Simulation summary

At the r²SCAN on r²SCAN+rVV10 geometries level, a Si atom (in H2ISi; bonded to 2 H and I, and to O of the surface) of reacted SiH2I2 (split into H2ISi (on O) and I (on La)) on hydroxylated (0001) surface of hexagonal La₂O₃ with 10.0 OH groups per nm² (coverage 0.83 per nm²) (remark: one of several forms of this termination; the surface is metastable, as it has a lower form; other products may be lower; a little less sure, as it converged slowly) shows a Bader charge of Si with the core hole (hole charge included) of 1.91 e and an adsorbate Bader electron gain in the core-hole state (overstates charge transfer) of 0.31.
According to r²SCAN on r²SCAN+rVV10 geometries, a Si atom (bonded to 3 H and N, and to 2 Ni of the surface) of intact adsorbed SiH3(NMe2) on bare (010) surface of NiSi (space group Pnma, b < a and b < c) (coverage 0.89 per nm²) (remark: the thin slab distorts; the surface is metastable, as it has a lower form) has a net Bader charge of the silicon atom in the ground state of 2.21 e, a Bader charge of Si with the core hole (hole charge included) of 1.13 e and an adsorbate Bader electron gain in the core-hole state (overstates charge transfer) of 1.04.
According to DFT (r2SCAN), Mg on Al's site next to Si on Al's site in wurtzite AlN (P63mc) (charge 0, atom: Si with 4 N at 1.73 to 1.79 Å, part of the defect) has a net Bader charge on Si in the ground state of 3.02 e.
At the DFT (r2SCAN) level, P substituting for Si paired with Cl substituting for C (PSi–ClC) in 4H-CSi (4H polytype, charge 0, on the C site with 4 Si at 1.88 to 1.90 Å and the Si site with 4 C at 1.89 to 1.90 Å, atom: Si with 3 C at 1.85 Å and 3 Si at 2.48 to 2.50 Å, 2.6 Å from the defect) shows a net Bader charge on Si in the ground state of 1.94 e and a shift in the QTAIM atomic charge of Si from its value in the defect-free crystal of -0.80 e.
At the DFT (r2SCAN) level, Si substituting for W in amorphous Ni₅₅W₄₅ (mean over sites) (remark: a learned potential made the glass) shows a Bader charge of Si of -0.06 e, a Bader volume of Si of 12.8 Å^3, a local moment on the Si atom of 0 μ_B and a minimum interatomic distance to Si of 2.31 Å.
At the r²SCAN on r²SCAN+rVV10 geometries level, a Si atom (bonded to 4 F, and to 2 O of the surface) of intact adsorbed SiF4 on hydroxylated monoclinic ZrO2(-111), with 4.5 bridging OH per nm² (coverage 0.75 per nm²) (remark: a bond of the surface opens) shows a net Bader charge of the silicon atom in the ground state of 3.29 e, a Bader charge of Si with the core hole (hole charge included) of 3.51 e and an adsorbate Bader electron gain in the core-hole state (overstates charge transfer) of 0.40.
According to DFT (r2SCAN), Zn substituting for Al paired with Si substituting for Al (ZnAl–SiAl) in corundum (Al₂O₃) (charge 0, atom: Si with 6 O at 1.82 Å, part of the defect) has a net Bader charge on Si in the ground state of 3.24 e.
At the DFT (r2SCAN) level, a Si-on-Hf antisite paired with P substituting for Si (SiHf–PSi) in hafnon (HfO₄Si) (charge -1, atom: Si with 3 O at 1.85 to 2.03 Å, part of the defect) shows a net Bader charge on Si in the ground state of 1.75 e and a shift in the QTAIM atomic charge of Si from its value in the defect-free crystal of -1.44 e.